Compound	Space group	System	Functional	Remark	Result	measured
C₂Ca₂CrHfN₂	No. 194	u: 5.5, j: 0.64, double counting: fixed, bands: r2scan, kelvin: 600	r2SCAN+DMFT at 600 K with U = 5.5 eV, J = 0.64 eV and a fixed double counting	-	magnetic-ion character at the poorer band edge in DMFT, set to 0 if gapless or if a wide band determines the gap 0.00 %	-
GaHfN₂	No. 6	-	r²SCAN	-	crystallographic density Dx 9.52 g/cm³; DOS at the Fermi level 0.123 per eV per atom	-
gray antimony (Sb)	-	-	r2SCAN+D4	-	bulk modulus 38 GPa	bulk modulus = 40.43 GPa (298 K, isothermal)
B₄Be₄Nb₃Ta	No. 101	-	r²SCAN	-	shear strain at peak stress 28 %; theoretical shear strength of the (001) planes in the a direction 43.0 GPa	-
pyrochlore terbium ruthenate	-	-	r2SCAN+U	4f moments left out; the magnetic order is undecided	maximum local magnetic moment 1.28 μ_B; spontaneous magnetization 0.00 T	-
AgF₁₀H₂Na₃O₂Sn₂	No. 1	(101̄) facet	r²SCAN	-	surface energy γ 0.31 J/m2	-
AlGaO₃	No. 33	-	r2SCANh	-	net magnetization 0.00 μB per atom	-
B₆Co₄Er₂Mn₃	No. 166	-	r²SCAN	-	ΔEf -0.33 eV atom⁻¹	-
FeMn₂O₉Sr₂Y	No. 14	-	r2SCAN+U	-	elastic shear modulus 95 GPa; elastic modulus (E) 243 GPa	-
BGaS₃	No. 167	-	r²SCAN	-	cell volume per atom 17.1 Å^3/atom	-
CaCoMgS₄Sn	No. 119	-	r²SCAN	-	ΔEf -1.11 eV atom⁻¹	-
Mg2In3CrS8	R-3m	-	r²SCAN	-	cell volume per atom 21.6 Å^3/atom	-
F₁₂H₂LiNaTi₂	No. 1	-	r2SCAN0	-	cell volume per atom 12.9 Å^3/atom	-
Co₆Ir	No. 148	-	r²SCAN	-	ΔEf 0.01 eV atom⁻¹	-
Co₂Fe₁₂P₇	No. 174	-	r²SCAN	-	calculated band gap 0.00 eV	-
barium disulfide	No. 33	-	HSEsol	-	net magnetization 0.00 μB per atom	-
BiCdNa	No. 62	(100) facet	r2SCAN+rVV10	-	surface energy γ 0.41 J/m2	-
Bi₂CrS₄	No. 2	-	r2SCAN+rVV10	-	crystallographic density Dx 6.22 g/cm³; signed distance to the hull of all other phases (positive above) 59 meV/atom; cohesion energy 3.62 eV atom⁻¹; DOS at the Fermi level 0.04 per eV per atom	-
Co₂Fe₂Si₂Zr	No. 58	-	r²SCAN	-	ΔEf -0.49 eV atom⁻¹	-
MgO₆Os₂	No. 136	-	HSE06	-	calculated band gap 1.52 eV	-
Ga₅Mn₂Nb	No. 123	-	r²SCAN	-	crystallographic density Dx 7.76 g/cm³; signed distance to the hull of all other phases (positive above) 45 meV/atom; cohesion energy 3.63 eV atom⁻¹; DOS at the Fermi level 0.35 per eV per atom	-
Cr₂SnTe₅	No. 194	-	r2SCAN+rVV10	-	cell volume per atom 27.2 Å^3/atom	-
GeHfO₆Zn₂	No. 146	-	r²SCAN	-	net magnetization 0.00 μB per atom	-
Hf₁₂O₃₂Sr₄TaTl	No. 2	-	HSE06	-	cell volume per atom 12.6 Å^3/atom	-
Ti2V3N5	C2/m	(201) surface	r²SCAN	-	work function φ 3.52 eV	-
KBa2Be2(BC4O12)(CO3)2	C2	-	HSE06	-	modulus of elasticity (HSE06) 53 GPa; elastic shear modulus 21 GPa; K 38 GPa; minimum shear modulus 7.8 GPa; fraction of the volume contraction along the least compressible direction -17.3 %	-
Mn5Rh4Pt	R-3m	-	r²SCAN	-	cell volume per atom 14.2 Å^3/atom	-
orthorhombic SiS2	Ibam	-	r²SCAN	-	elastic shear modulus 6 GPa; elastic modulus (E) 16 GPa	-
Ca₉Nb₇O₂₄	No. 148	(0001) facet	PBEsol	-	surface energy γ 1.22 J/m2	-
Sn2VO3(BO3)	P1	-	r2SCAN+rVV10	-	maximum local magnetic moment 1.33 μ_B; spontaneous magnetization 0.00 T; ferromagnetic stabilization energy relative to the lowest competing magnetic order -1 meV per magnetic atom	-
N₃NiTi₂V₂	No. 11	-	r²SCAN	-	maximum local magnetic moment 1.16 μ_B; spontaneous magnetization 0.00 T; magnitude of the spin polarization at the Fermi level 0.00 %	-
N₂OScTa	No. 12	-	r²SCAN	-	net magnetization 0.00 μB per atom	-